[hybrid DFT (HSE06)] F2La2OSe (R-3m, #166), vacancy on the O sublattice (V_O) (remark: further charges may be stable): (+2/+1) CTL above the VBM = 2.10 eV, (+2/+1) CTL below the CBM = 1.67 eV, (+1/0) CTL above the VBM = 3.13 eV, (+1/0) CTL below the CBM = 0.63 eV, (0/-1) CTL above the VBM = 3.13 eV, (0/-1) CTL below the CBM = 0.63 eV
[DFT (r2SCAN)] wurtzite GaN (P63mc), Sc on Ga's site next to interstitial F (remark: Sc_Ga–F_i can rearrange into a lower defect): metastable (0/-1) CTL above the VBM = 0.01 eV
[hybrid DFT (HSE06)] WMo3Se4S4 (P3m1), (0001) surface, ending in S over Mo, S and Se, from the bulk band edges: electron affinity χ = 4.60 eV
[hybrid DFT (HSE06)] α-quartz SiO2 (P3221), C on Si's site next to N on O's site (remark: C_Si–N_O(+2) has rearranged away from the named sites; the host may rearrange around C_Si–N_O(+1)): (+2/+1) CTL above the VBM = 0.87 eV, (+2/+1) CTL below the CBM = 6.91 eV
[DFT (r2SCAN)] SrPd2Ge2 (I4/mmm), (103) surface, ending in Pd over Ge: E_surf = 0.80 J m-2
[DFT (r2SCAN)] La2O2S3Sn(010) surface (Pnma, #62), terminated by a half-occupied layer of SnS over S, from the bulk band edges: electron affinity χ = 3.81 eV
[DFT (r2SCAN)] sigma-phase AlNb2(110) surface, terminated by a half-occupied layer of Al over Nb and, on the other side, terminated by a half-occupied layer of Al over Nb6Al2: surface energy γ̄ (mean of top and bottom surfaces) = 2.29 J m-2, azimuthally averaged mean surface stress (tensile > 0) = 1.7 N/m
[DFT (r2SCAN)] Ba2LaO6Ru(001) surface (C2/m, #12), terminated by a half-occupied layer of La over O: filled surface-state position with respect to the VB maximum = 0.16 eV, directionally averaged tensile surface stress = 1.1 N/m